| crystal | case | method | remark | result |
|---|---|---|---|---|
| Si | substitutional Mn impurity, charge -1, spin 2, about Cs symmetry, nucleus: Mn with 4 Si at 2.43 to 2.47 Å, part of the defect and with the most spin | r²SCAN on HSE06 geometries | not checked against measurements; may be spin-contaminated | C$_{Q}$(⁵⁵Mn) 63.2 MHz |
| elementary reaction TiBr$_{4}$* → TiBr$_{3}$* + Br* on the Si-terminated (111) surface of C54-phase TiSi$_{2}$ at a preadsorbed Cl coverage of 10.3 nm⁻² | 1.36 nm² cell | optB88-vdW//rev-vdW-DF2 | the same calculation in rev-vdW-DF2 missed its lab check on clean surfaces' barriers; the layer has a lower arrangement that the search missed; the saddle has no imaginary mode on a rigid slab; the surface itself rearranges; counts from the reactant's rearranged layer; the top may be too high, as its layer is in a higher form than the reactant's; may include a further rebuilding of the surface; it binds differently on the clean surface | ΔE$_{a}$,app (covered − clean), with gas-phase reference states 1.16 eV |
| surface decomposition of SiClI$_{2}$* to SiClI* + I* on the Si termination of tetragonal-phase MoSi$_{2}$(112) | - | RPBE//rev-vdW-DF2 | not checked against measurements | surface reaction energy ΔE, each adsorbate in its own cell -0.59 eV |
| a free-standing (110) film of 8 cation layers cut from tetragonal (P42/nmc) Hf0.5Zr0.5O2 | indexed on a 3.6 × 3.6 × 5.2 Å cell, Hf and Zr in alternate planes, with 2 × (O replaced by 2 F) on each face per 26 Å² cell | r²SCAN+rVV10 | not checked against measurements; it may have no barrier to the lower form; only metastable | magnitude of the lateral cation–anion polar displacement at the film's mid-thickness 0.104 angstrom; magnitude of the out-of-plane cation–anion polar displacement at the film center 0.002 angstrom |